DFT results

## α-Al2O3 in R-3c, As on Al's site, charge -1, spin 1/2, about C3 symmetry, nucleus: As with 3 O at 1.98 Å, part of the defect and with the most spin
HSE06 results
remark: the isotropic part lacks core polarization; in a test radical the isotropic part was over 25% off the all-electron value
arsenic-75 hyperfine tensor eigenvalue with the smallest absolute value: 328 MHz
⁷⁵As principal hyperfine coupling constant of intermediate magnitude: -672 MHz
⁷⁵As principal hyperfine coupling constant of largest magnitude: -672 MHz

## amorphous SiO2 after drying, with 1.4 free OH/nm² and exposed, strained Si centers, C atom (in C3H9Si; bonded to 3 H and Si; one of 3 alike) of the adsorbed product of the step O-H* + SiMe3(NMe2) → O-SiMe3* + HNMe2, coverage 0.69 × 10¹⁴ cm⁻²
HSE06 ΔSCF on r2SCAN+rVV10 geometries results
remark: its lab check passed, but had no case like this; one small patch, and a learned potential made the glass; the surface is metastable, as it has a lower form; the product may have lower forms
C 1s BE (vs. E_vac of the adsorbate-free surface, one-point calibration to experiment): 289.64 eV

## an extra Al atom in amorphous Ta2O5, charge +3, mean over cells
PBEsol on r2SCAN geometries results
remark: not checked against measurements; a learned potential made the glass; a lower path may be missing
barrier for 10 Å migration out of its deepest site: 2.65 eV

## non-crystalline In–Ga–Zn oxide with [In]:[Ga]:[Zn] = 2:1:1, O atom (bonded to 1 In, 1 Ga and 1 Zn at 1.84 to 2.09 Å), undefected host, quenched structure no. 3
HSE06 on r2SCAN geometries results
remark: such values missed their lab check; a learned potential made the glass
¹⁷O quadrupolar coupling constant C_Q: 5.95 MHz

## surface reaction CCHCHCCHC(ad) → CCHCHC(ad) + CHC(ad) on Si-terminated TiSi2(021) (C49 phase, axis order a < c < b)
rev-vdW-DF2 results
breaking C–C bond length in the transition state: 2.11 angstrom
TS imaginary mode frequency with a frozen slab (absolute value): 234 1/cm
Q_ads^TS (Bader, net): -4.46 e
zero-point energy correction to the forward activation energy: -0.08 eV

## the reaction CH2CO* → CHCO* + H* on Co(0001)
harmonic transition-state theory on RPBE//rev-vdW-DF2 results
lg(k_fwd/s⁻¹) at 200 °C: 10.3
lg(k_fwd/s⁻¹) at 300 °C: 10.8
lg(k_fwd/s⁻¹) at 400 °C: 11.2
log10 of the reverse reaction rate per site in s⁻¹ at unit coverages and 300 °C: 5.9
log10 of the reactive sticking coefficient at 300 °C: -3.7

## a rearranged form of amorphous Si3N4 with NH2 and NH, after replacing 0.9 NH2 per nm² by Br, 1.16 nm² cell
HSE06//r2SCAN+rVV10 results
remark: one patch of a glass that a learned potential made
ΔE_vac vs. the unmodified surface (referenced to the potential deep in the slab): 0.36 eV

## non-crystalline In–Ga–Zn oxide with [In]:[Ga]:[Zn] = 4:1:1, O atom (bonded to 3 In and 1 Ga; 2.88 Å from the defect) at interstitial H (charge -1; as H on metal; nearest metals In at 1.8 Å, In at 2.0 Å, In at 2.9 Å, In at 3.0 Å and Ga at 3.0 Å)
LAK on r2SCAN geometries results
remark: such values missed their lab check; a learned potential made the glass; usually not the lowest form at this charge
¹⁷O quadrupolar coupling constant C_Q: 2.62 MHz

## D022 VNi3, at the r2SCAN equilibrium geometry
r2SCAN + Boltzmann transport with a constant mean free path results
remark: this method missed its lab check
apparent carrier concentration from the magnitude of the mean Hall coefficient at 295 K: 11.5 ×10²² cm⁻³
Hall mobility at 295 K divided by the mean free path in nm: 0.452 cm2/V·s

## oxygen vacancy near the a-HfO2/a-SiO2 interface, d_int = 1.2 Å (in a-HfO2, from interface #1)
r2SCAN results
remark: one site in one model; a metastable level in HSE06; a nearby site is lower; a lower state of another sort isn't counted; a lower structure may be missing; the same calculation in HSE06 missed its lab check
Fermi level above the amorphous HfO2 VBM at which charge states +2 and +1 have equal formation energy: 3.05 eV

## gas-phase reaction Ba(allyl)2 → Ba(allyl) + allyl
a collision-limit estimate on ωB97M(2)//PBE0-D3(BJ) results
remark: not checked against measurements
maximum possible log10 k∞ at 200 °C, k∞ in s⁻¹: -7.2
maximum possible log10 k∞ at 300 °C, k∞ in s⁻¹: -2.6
maximum possible log10 k∞ at 400 °C, k∞ in s⁻¹: 0.5

## amorphous In-Ga-Zn oxide (In:Ga:Zn = 1:3:2), O atom (bonded to 1 In, 2 Ga and 1 Zn; to 1 In, 1 Ga and 1 Zn without the defect; 3.87 Å from the defect) at interstitial H (charge -1; as a hydroxyl; nearest metals Ga at 2.3 Å, Zn at 2.6 Å, Ga at 2.7 Å, Zn at 2.9 Å and Zn at 3.3 Å)
HSE06 on r2SCAN geometries results
remark: such values missed their lab check; a learned potential made the glass; metals trap two of the electrons, and in HSE06 such forms are almost never as stable as charge +1
¹⁷O quadrupolar coupling constant C_Q: 2.78 MHz

## Hf0.75Zr0.25O2 in the polar orthorhombic Pca2_1 phase, 0 GPa, Hf24Zr8O64 quasirandom supercell, single configuration
HSE06 results
theoretical energy gap: 5.84 eV

## transition structure for the gas-phase addition of CH3CH2OH to the NHSiH2NHSiH2 ring to form CH3CH2OSiH2NHSiH2NH2, singlet path; second reactant: a molecular model of a silazane ring of two Si; surface modeled: silicon nitride
ωB97X-D3(BJ) results
Si-O distance (forming bond): 1.88 angstrom
MBO of the forming Si–O bond: 0.62

## rutile SnO2, missing Sn atom complexed with a F dopant on an O site, charge -2, spin 1/2, about C1 symmetry, nucleus: Sn with 6 O at 2.03 to 2.07 Å, 3.95 Å from the atom with the most spin
HSE06 results
remark: the isotropic part lacks core polarization
isotropic component of the tin-119 hyperfine tensor: 21.4 MHz
anisotropic ¹¹⁹Sn hyperfine coupling constant b (A∥ = a + 2b): -0.30 MHz

## monoclinic HfO2, C dopant on an O site, on O bonded to 3 Hf at 2.08 Å on average, magnetization 0 μB per cell at charge +6 and 1 μB per cell at charge +5
HISS results
remark: it has rearranged away from the named sites; one charge is never the lowest (negative U); an unsure charge correction
mass-weighted displacement ΔQ between charge states +6 and +5: 3.27 amu^½ Å
max. atomic displacement, +6/+5: 0.26 angstrom